compound & system & theory & average bond length for the stretching mode [Å] \\
\hline
α-cristobalite SiO2(101) with 4.9 single silanols per nm² & band of the Si-O stretch of O bonded to Hf and Si (mixed with the Hf-O stretch of O bonded to Hf and Si; one mode per cell) at the reacting site before the step O-HfCl3* + H2O → O-HfCl2(OH)* + HCl (earlier: HfCl4 binds at O-H and loses Cl as HCl), 1.6 nm² cell & PBEsol & 1.629 \\